Relaxed structures from a DFT study of NH2 adsorbed on bare tetragonal SrTiO3(001), SrO-ended

They can include metastable forms and reference structures, such as a clean host or a free molecule. Learned potentials proposed many of the starting structures, and made any amorphous part.

A slab (H2NO56Sr24Ti16, net moment 1 μB), relaxed in r2SCAN+rVV10 with the first 40 atoms held:
99
Lattice="11.0046 0 0 0 11.0046 0 0 0 25" pbc="T T F"
O 5.495 0.001 5
O 10.998 0.001 5
O 2.754 2.752 5
O 8.257 2.752 5
O 5.495 5.503 5
O 10.998 5.503 5
O 2.754 8.255 5
O 8.257 8.255 5
Sr 2.751 0.003 5.193
Sr 8.253 0.003 5.193
Sr 5.499 2.754 5.193
Sr 11.001 2.754 5.193
Sr 2.751 5.505 5.193
Sr 8.253 5.505 5.193
Sr 5.499 8.256 5.193
Sr 11.001 8.256 5.193
Ti 5.501 0.002 6.918
Ti 11.003 0.002 6.918
Ti 2.749 2.753 6.918
Ti 8.252 2.753 6.918
Ti 5.501 5.505 6.918
Ti 11.003 5.505 6.918
Ti 2.749 8.256 6.918
Ti 8.252 8.256 6.918
O 4.061 1.313 6.957
O 9.564 1.313 6.957
O 1.31 1.441 6.95
O 6.812 1.441 6.95
O 4.188 4.064 6.958
O 9.69 4.064 6.958
O 1.437 4.192 6.951
O 6.939 4.192 6.951
O 4.061 6.816 6.957
O 9.564 6.816 6.957
O 1.31 6.943 6.95
O 6.812 6.943 6.95
O 4.188 9.567 6.958
O 9.69 9.567 6.958
O 1.437 9.694 6.951
O 6.939 9.694 6.951
O 0.005 0.02 8.94
Sr 2.772 0.006 8.921
O 5.507 0.001 8.912
Sr 8.224 0.003 8.919
O 2.726 2.737 8.919
O 8.259 2.739 8.918
Sr 5.497 2.75 8.92
Sr 11.002 2.776 8.929
O 0.006 5.503 8.914
Sr 2.747 5.5 8.918
O 5.509 5.513 8.909
Sr 8.25 5.501 8.919
Sr 11.002 8.231 8.92
O 2.745 8.255 8.912
Sr 5.499 8.255 8.917
O 8.251 8.262 8.914
O 4.068 4.193 10.847
Ti 5.495 0.003 10.925
Ti 11.002 0.006 10.867
O 1.422 1.315 10.947
O 6.934 1.318 10.882
O 4.18 1.431 10.868
O 9.691 1.429 10.924
Ti 2.749 2.757 10.935
Ti 8.249 2.754 10.926
O 1.318 4.073 10.895
O 6.814 4.071 10.864
O 9.561 4.195 10.871
Ti 5.498 5.5 10.905
Ti 11 5.5 10.927
O 1.432 6.823 10.879
O 6.936 6.823 10.875
O 4.184 6.94 10.872
O 9.686 6.942 10.869
Ti 2.747 8.252 10.911
Ti 8.248 8.251 10.915
O 1.319 9.578 10.868
O 6.82 9.575 10.88
O 4.069 9.688 10.874
O 9.573 9.695 10.88
Sr 5.497 2.756 12.644
Sr 2.762 5.504 12.642
Sr 8.241 5.504 12.644
Sr 11.002 8.249 12.644
Sr 5.496 8.252 12.636
Sr 8.253 10.997 12.643
Sr 10.985 2.776 12.719
Sr 2.73 10.986 12.652
O 2.829 2.79 12.826
O 8.223 2.777 12.828
O 5.495 5.503 12.823
O 10.99 5.519 12.831
O 2.756 8.26 12.829
O 8.248 8.254 12.829
O 5.495 11.002 12.835
O 10.98 10.866 12.877
N 0.503 1.376 14.862
H 0.006 0.537 15.153
H 1.469 1.236 15.171

A slab (H2NO56Sr24Ti16, net moment 1 μB), relaxed in r2SCAN+rVV10 with the first 40 atoms held:
99
Lattice="11.0046 0 0 0 11.0046 0 0 0 25" pbc="T T F"
O 5.495 0.001 5
O 10.998 0.001 5
O 2.754 2.752 5
O 8.257 2.752 5
O 5.495 5.503 5
O 10.998 5.503 5
O 2.754 8.255 5
O 8.257 8.255 5
Sr 2.751 0.003 5.193
Sr 8.253 0.003 5.193
Sr 5.499 2.754 5.193
Sr 11.001 2.754 5.193
Sr 2.751 5.505 5.193
Sr 8.253 5.505 5.193
Sr 5.499 8.256 5.193
Sr 11.001 8.256 5.193
Ti 5.501 0.002 6.918
Ti 11.003 0.002 6.918
Ti 2.749 2.753 6.918
Ti 8.252 2.753 6.918
Ti 5.501 5.505 6.918
Ti 11.003 5.505 6.918
Ti 2.749 8.256 6.918
Ti 8.252 8.256 6.918
O 4.061 1.313 6.957
O 9.564 1.313 6.957
O 1.31 1.441 6.95
O 6.812 1.441 6.95
O 4.188 4.064 6.958
O 9.69 4.064 6.958
O 1.437 4.192 6.951
O 6.939 4.192 6.951
O 4.061 6.816 6.957
O 9.564 6.816 6.957
O 1.31 6.943 6.95
O 6.812 6.943 6.95
O 4.188 9.567 6.958
O 9.69 9.567 6.958
O 1.437 9.694 6.951
O 6.939 9.694 6.951
Sr 2.776 -0.001 8.918
O 5.505 0.002 8.912
O 8.251 2.745 8.915
O 2.744 2.752 8.912
Sr 5.499 2.752 8.917
Sr 11.003 2.776 8.921
O 0.004 5.505 8.914
Sr 2.748 5.506 8.92
O 5.507 5.495 8.909
Sr 8.251 5.505 8.919
Sr -0.001 8.23 8.93
O 2.724 8.273 8.92
Sr 5.5 8.257 8.921
O 8.257 8.268 8.917
O 0.005 10.988 8.94
Sr 8.224 11.001 8.921
O 4.181 6.931 10.845
O 1.43 1.318 10.867
O 6.93 1.321 10.881
O 4.18 1.434 10.872
O 9.682 1.423 10.88
Ti 2.746 2.752 10.912
Ti 8.247 2.753 10.915
O 1.321 4.074 10.877
O 6.822 4.073 10.875
O 4.07 4.181 10.872
O 9.575 4.175 10.871
Ti 5.497 5.505 10.904
Ti 10.999 5.505 10.925
O 1.427 6.825 10.889
O 6.926 6.824 10.866
O 9.668 6.92 10.873
Ti 2.749 8.249 10.935
Ti 8.249 8.25 10.926
O 6.82 9.578 10.879
O 4.065 9.691 10.873
O 9.58 9.687 10.918
Ti 5.495 11.003 10.927
Ti 11.002 11 10.866
O 1.311 9.585 10.959
Sr 2.723 0.01 12.647
Sr 8.253 0.011 12.646
Sr 5.494 2.753 12.636
Sr 11 2.758 12.645
Sr 2.759 5.5 12.644
Sr 8.24 5.498 12.64
Sr 5.496 8.245 12.644
Sr 10.986 8.225 12.72
O 5.495 0.008 12.835
O 2.754 2.749 12.828
O 8.246 2.755 12.829
O 5.494 5.506 12.823
O 10.993 5.491 12.831
O 2.828 8.214 12.827
O 8.223 8.233 12.828
O 10.977 0.149 12.879
N 0.473 9.638 14.863
H 1.434 9.791 15.179
H 10.97 10.47 15.154

A slab (H2NO56Sr24Ti16, net moment 1 μB), relaxed in r2SCAN+rVV10 with the first 40 atoms held:
99
Lattice="11.0046 0 0 0 11.0046 0 0 0 25" pbc="T T F"
O 5.495 0.001 5
O 10.998 0.001 5
O 2.754 2.752 5
O 8.257 2.752 5
O 5.495 5.503 5
O 10.998 5.503 5
O 2.754 8.255 5
O 8.257 8.255 5
Sr 2.751 0.003 5.193
Sr 8.253 0.003 5.193
Sr 5.499 2.754 5.193
Sr 11.001 2.754 5.193
Sr 2.751 5.505 5.193
Sr 8.253 5.505 5.193
Sr 5.499 8.256 5.193
Sr 11.001 8.256 5.193
Ti 5.501 0.002 6.918
Ti 11.003 0.002 6.918
Ti 2.749 2.753 6.918
Ti 8.252 2.753 6.918
Ti 5.501 5.505 6.918
Ti 11.003 5.505 6.918
Ti 2.749 8.256 6.918
Ti 8.252 8.256 6.918
O 4.061 1.313 6.957
O 9.564 1.313 6.957
O 1.31 1.441 6.95
O 6.812 1.441 6.95
O 4.188 4.064 6.958
O 9.69 4.064 6.958
O 1.437 4.192 6.951
O 6.939 4.192 6.951
O 4.061 6.816 6.957
O 9.564 6.816 6.957
O 1.31 6.943 6.95
O 6.812 6.943 6.95
O 4.188 9.567 6.958
O 9.69 9.567 6.958
O 1.437 9.694 6.951
O 6.939 9.694 6.951
O 0.019 0.021 8.919
O 5.505 0.002 8.912
Sr 8.253 0.004 8.918
O 2.727 2.75 8.941
O 8.25 2.748 8.914
Sr 5.523 2.753 8.92
Sr 10.978 2.754 8.929
O 0.016 5.492 8.918
Sr 2.747 5.531 8.919
O 5.497 5.5 8.914
Sr 8.253 5.505 8.919
Sr 0 8.258 8.921
O 2.746 8.253 8.912
Sr 5.499 8.256 8.917
O 8.239 8.251 8.908
Sr 2.744 10.983 8.922
O 9.568 9.683 10.846
Ti 5.501 0.004 10.911
Ti 10.997 0.002 10.935
O 1.432 1.333 10.949
O 6.929 1.323 10.878
O 4.174 1.428 10.864
O 9.678 1.428 10.89
Ti 2.743 2.753 10.867
Ti 8.254 2.755 10.927
O 1.326 4.069 10.93
O 6.818 4.074 10.873
O 4.065 4.178 10.881
O 9.565 4.19 10.871
Ti 5.503 5.506 10.915
Ti 10.999 5.506 10.926
O 1.429 6.826 10.881
O 6.929 6.824 10.875
O 4.176 6.931 10.875
O 9.681 6.937 10.86
Ti 2.746 8.26 10.926
Ti 8.253 8.257 10.904
O 1.325 9.58 10.872
O 6.821 9.576 10.876
O 4.073 9.682 10.874
Sr 5.504 2.752 12.644
Sr 2.757 5.502 12.643
Sr 8.249 5.514 12.643
Sr 5.5 8.258 12.635
Sr 10.995 8.258 12.644
Sr 8.25 10.994 12.641
Sr 2.768 0.022 12.651
Sr 10.974 2.769 12.719
O 8.24 2.762 12.831
O 5.501 5.511 12.829
O 10.976 5.536 12.828
O 2.758 8.257 12.835
O 8.257 8.258 12.823
O 10.963 10.927 12.827
O 5.494 11.003 12.829
O 2.896 2.771 12.879
N 1.373 2.247 14.858
H 1.51 1.277 15.154
H 2.211 2.737 15.165

A slab (H2NO56Sr24Ti16, net moment 1 μB), relaxed in r2SCAN+rVV10 with the first 40 atoms held:
99
Lattice="11.0046 0 0 0 11.0046 0 0 0 25" pbc="T T F"
O 5.495 0.001 5
O 10.998 0.001 5
O 2.754 2.752 5
O 8.257 2.752 5
O 5.495 5.503 5
O 10.998 5.503 5
O 2.754 8.255 5
O 8.257 8.255 5
Sr 2.751 0.003 5.193
Sr 8.253 0.003 5.193
Sr 5.499 2.754 5.193
Sr 11.001 2.754 5.193
Sr 2.751 5.505 5.193
Sr 8.253 5.505 5.193
Sr 5.499 8.256 5.193
Sr 11.001 8.256 5.193
Ti 5.501 0.002 6.918
Ti 11.003 0.002 6.918
Ti 2.749 2.753 6.918
Ti 8.252 2.753 6.918
Ti 5.501 5.505 6.918
Ti 11.003 5.505 6.918
Ti 2.749 8.256 6.918
Ti 8.252 8.256 6.918
O 4.061 1.313 6.957
O 9.564 1.313 6.957
O 1.31 1.441 6.95
O 6.812 1.441 6.95
O 4.188 4.064 6.958
O 9.69 4.064 6.958
O 1.437 4.192 6.951
O 6.939 4.192 6.951
O 4.061 6.816 6.957
O 9.564 6.816 6.957
O 1.31 6.943 6.95
O 6.812 6.943 6.95
O 4.188 9.567 6.958
O 9.69 9.567 6.958
O 1.437 9.694 6.951
O 6.939 9.694 6.951
Sr 2.751 0.026 8.93
Sr 8.251 -0.001 8.921
O 2.747 2.751 8.914
Sr 5.499 2.75 8.92
O 8.25 2.761 8.909
Sr 11.003 2.751 8.919
O 0.006 5.511 8.915
Sr 2.749 5.481 8.921
O 5.504 5.504 8.912
Sr 8.25 5.505 8.917
O 2.747 8.273 8.94
Sr 5.526 8.257 8.918
O 8.248 8.254 8.912
Sr 10.976 8.26 8.922
O 0.013 10.993 8.917
O 5.484 10.989 8.92
Ti 5.501 0.007 10.934
Ti 11.001 0.006 10.927
O 1.414 1.337 10.878
O 6.931 1.327 10.851
O 4.176 1.429 10.884
O 9.676 1.431 10.861
Ti 2.746 2.75 10.925
Ti 8.248 2.751 10.904
O 1.322 4.082 10.876
O 6.822 4.076 10.876
O 4.073 4.18 10.872
O 9.575 4.182 10.87
Ti 5.498 5.503 10.911
Ti 10.999 5.503 10.915
O 1.427 6.835 10.885
O 6.93 6.824 10.877
O 4.179 6.936 10.862
O 9.68 6.934 10.875
Ti 2.748 8.261 10.866
Ti 8.246 8.258 10.928
O 1.328 9.575 10.924
O 6.817 9.571 10.878
O 9.573 9.681 10.874
O 4.064 9.675 10.952
Sr 8.249 0.01 12.644
Sr 5.508 2.755 12.643
Sr 10.99 2.757 12.64
Sr 2.75 5.498 12.644
Sr 8.248 5.502 12.636
Sr 5.473 8.245 12.646
Sr 11.003 8.244 12.646
Sr 2.735 0.029 12.719
O 5.572 0.041 12.828
O 10.967 0.023 12.828
O 2.747 2.766 12.831
O 8.251 2.75 12.823
O 5.498 5.507 12.828
O 10.991 5.502 12.829
O 8.253 8.248 12.835
O 2.732 8.109 12.879
N 3.229 9.625 14.866
H 2.737 8.785 15.162
H 4.197 9.485 15.168

A slab (H2NO56Sr24Ti16, net moment 1 μB), relaxed in r2SCAN+rVV10 with the first 40 atoms held:
99
Lattice="11.0046 0 0 0 11.0046 0 0 0 25" pbc="T T F"
O 5.495 0.001 5
O 10.998 0.001 5
O 2.754 2.752 5
O 8.257 2.752 5
O 5.495 5.503 5
O 10.998 5.503 5
O 2.754 8.255 5
O 8.257 8.255 5
Sr 2.751 0.003 5.193
Sr 8.253 0.003 5.193
Sr 5.499 2.754 5.193
Sr 11.001 2.754 5.193
Sr 2.751 5.505 5.193
Sr 8.253 5.505 5.193
Sr 5.499 8.256 5.193
Sr 11.001 8.256 5.193
Ti 5.501 0.002 6.918
Ti 11.003 0.002 6.918
Ti 2.749 2.753 6.918
Ti 8.252 2.753 6.918
Ti 5.501 5.505 6.918
Ti 11.003 5.505 6.918
Ti 2.749 8.256 6.918
Ti 8.252 8.256 6.918
O 4.061 1.313 6.957
O 9.564 1.313 6.957
O 1.31 1.441 6.95
O 6.812 1.441 6.95
O 4.188 4.064 6.958
O 9.69 4.064 6.958
O 1.437 4.192 6.951
O 6.939 4.192 6.951
O 4.061 6.816 6.957
O 9.564 6.816 6.957
O 1.31 6.943 6.95
O 6.812 6.943 6.95
O 4.188 9.567 6.958
O 9.69 9.567 6.958
O 1.437 9.694 6.951
O 6.939 9.694 6.951
Sr 2.82 -0.001 8.908
O 5.506 0.005 8.916
Sr 8.184 0.006 8.911
O 2.694 2.7 8.94
O 8.284 2.713 8.934
Sr 5.501 2.758 8.925
Sr 11.003 2.824 8.914
O 0.005 5.505 8.918
Sr 2.755 5.502 8.924
O 5.506 5.505 8.905
Sr 8.245 5.498 8.922
Sr 5.499 8.246 8.921
Sr 11.002 8.189 8.916
O 2.706 8.288 8.932
O 8.282 8.289 8.928
O 0.019 0.025 8.962
Ti 11.002 0.007 10.766
O 4.111 4.138 10.837
Ti 5.503 0.001 10.912
O 4.128 1.379 10.881
O 6.892 1.358 10.888
Ti 2.753 2.758 10.945
Ti 8.253 2.753 10.941
O 1.358 4.114 10.887
O 6.865 4.108 10.864
O 9.613 4.143 10.877
Ti 5.5 5.5 10.893
Ti 11.003 5.507 10.917
O 1.383 6.872 10.89
O 4.133 6.895 10.858
O 6.892 6.865 10.85
O 9.645 6.897 10.874
Ti 8.248 8.244 10.922
Ti 2.748 8.251 10.93
O 4.109 9.646 10.868
O 6.868 9.62 10.877
O 9.668 1.363 11.018
O 1.334 9.649 11.011
O 9.646 9.668 10.993
O 1.35 1.333 11.095
Sr 5.5 2.775 12.632
Sr 2.784 5.506 12.631
Sr 8.225 5.506 12.628
Sr 5.501 8.23 12.624
Sr 2.846 10.985 12.626
Sr 8.182 10.973 12.627
Sr 0.001 2.872 12.669
Sr 10.988 8.181 12.657
O 5.496 5.504 12.818
O 10.994 5.508 12.848
O 8.207 8.211 12.839
O 5.488 10.992 12.844
O 2.837 2.826 12.851
O 8.223 2.787 12.859
O 2.795 8.239 12.853
O 10.81 10.735 13.331
N 0.061 0.708 14.366
H 10.222 0.755 14.944
H 0.741 0.294 15.007
